Compound  Symmetry  Case  Method  Computed band gap [eV]
AgCu₂I₄  P4̄2m  -  HSEsol  0.00
BaLuTe2H  P4/mmm  -  hybrid DFT (HSE06)  1.54
CsMnF₆  R3̄m  lattice fixed to that of CsReF₆  PBEsol+DMFT  0.00
SiGe₅N₈  Pm  +1.8% shear, axes [001] and [010]  DFT (r2SCAN)  3.01